Calculated properties

Compound  Symmetry  Functional  Remark  net magnetization [μB/atom]
intermetallic SrNiSn4  Cmcm, no. 63  DFT-r2SCAN  -  0.00
magnesium platinum silicide Mg2Pt4Si  I4/mmm, no. 139  DFT-r2SCAN  -  0.00
K3BC2N2  I4/mmm  r²SCAN+rVV10  -  0.00
thallium bismuth oxide TlBiO2  C2/c, no. 15  DFT-r2SCAN  -  0.00
ordered Sn0.5Ge0.5I2  P2/c, no. 13  HSE06+D3  -  0.00
intermetallic Lu2Cd3Sn3  R-3m, no. 166  DFT (LDA)  -  0.00
Ra3Ga3NbSi2O14  C2, no. 5  DFT-r2SCAN  -  0.00
TlBa2TeO6  C2/m, no. 12  DFT-r2SCAN  -  0.00
strontium technetium nitride Sr3TcN3  Cmcm, no. 63  DFT-PBEsol  -  0.00
hafnium tantalum selenide HfTaSe4  P2/m, no. 10  optB86b-vdW  -  0.00
NaBaBN2  Aem2, no. 39  DFT-r2SCAN  -  0.00
beta-PtO2  Pnnm  DFT-r2SCAN  -  0.00
magnesium palladium arsenide MgPd2As  Fm-3m, no. 225  DFT-r2SCAN  -  0.00
ordered Hg0.2Zn0.8O  C2/c, no. 15  DFT-r2SCAN  -  0.00
intermetallic RaPt  P6_3/mmc, no. 194  DFT-r2SCAN  -  0.00
AuOBr  P2_1/c, no. 14  r²SCAN+D4  -  0.00
lithium niobium molybdenum oxide LiNbMoO6  R3, no. 146  DFT-r2SCAN  -  0.00
TiSBr  Pmmn, no. 59  rev-vdW-DF2  -  0.00
Cd4TlP3  P4/mmm  DFT-r2SCAN  -  0.00
indium tin fluoride InSnF3  P4/nmm, no. 129  DFT-r2SCAN  -  0.00
intermetallic MgPbSn  R3m, no. 160  DFT-r2SCAN  -  0.00
La3Th  Pm-3n  r²SCAN+rVV10  -  0.00
half-Heusler LiCdAs  F-43m  DFT-r2SCAN  -  0.00
Ti5OsSb  R3m  DFT-r2SCAN  the magnetic order is undecided  0.00